Simulation summary

Crystal	Case	Theory	Remark	log10 of the reverse rate coefficient in s⁻¹ per surface site at 300 °C, for unit coverages of the reacting species
the reaction Mo(CH3)F5* + H* → MoF5* + CH4* on Mo(110)	-	harmonic transition-state theory on r²SCAN+rVV10//rev-vdW-DF2	the same calculation in rev-vdW-DF2 missed its lab check on barriers; only an estimate, as no saddle converged; a reactant or product has no intact minimum	-2.8
the reaction Al(CH3)3* + RhCl3* → Al(CH3)3Cl* + RhCl2* on Rh(111)	-	harmonic transition-state theory on rev-vdW-DF2	this method missed its lab check on barriers; a pose with a barely broken bond is lower; close to its periodic image, so may depend on the cell's size; only an estimate, as no saddle converged; further bonds break past the saddle	13.1
the reaction Co(tmeda)Cl2* → Co(CH3N(CH3)CH2CHN(CH3)CH3)Cl2* + H* on Si-terminated CoSi2(111)	tmeda: tetramethylethylenediamine	harmonic transition-state theory on r²SCAN+rVV10//rev-vdW-DF2	the same calculation in rev-vdW-DF2 missed its lab check on barriers; a bond is so stretched that an adsorbate may be little more than its pieces; the path may rise further; the barrier may be too low, as DFT didn't follow the whole path; only an estimate, as no saddle converged	-5.8
AlH(CH₃)₂* + TiI₄* -> AlH(CH₃)₂I* + TiI₃* on γ-TiAl(110) with Al termination	-	harmonic transition-state theory on rev-vdW-DF2	this method missed its lab check on barriers; an adsorbate has partly split; close to its periodic image, so may depend on the cell's size; only an estimate, as no saddle converged	1.0